{"formula": "pristine Cu(111)", "case": "surface Cu atom (bonded to 9 Cu, and to S of the adsorbate; level with the adsorbate-free surface's top heavy atom; one of 3 alike) beside adsorbed atomic S, coverage 1.14 per nm²", "xc": "r2SCAN+rVV10", "shortest Cu-Cu bond distance [Å]": 2.47, "longest Cu–Cu bond length [Å]": 2.66, "Cu–S bond length to the adsorbate [Å]": 2.21}